Computed values

r²SCAN gives VMnAl$_{2}$ intermetallic (space group P4/mmm, tetragonal) (remark: doubtful) a volume of 14.0 Å³ per atom.